We ran PBEsol on Sr2Ni2Si5Ge (Amm2, no. 38) (at 4 GPa) and found that its lowest zone-center optical phonon frequency (negative if imaginary) is 114.1 1/cm.
We ran r2SCAN on L11 PtCu (R-3m, no. 166) (at 3 GPa) and found that its lowest zone-center optical phonon frequency (negative if imaginary) is 115.4 1/cm.
When CeSnO4 (P4/mmm, no. 123) is calculated with rev-vdW-DF2, the lowest zone-center optical phonon frequency (negative if imaginary) is -214.4 1/cm.
We ran HSE06 on AgLi4NBr2 (R-3m, no. 166) (on the lattice of NaLi4NBr2) and found that its lowest zone-center optical phonon frequency (negative if imaginary) is 48.70 1/cm.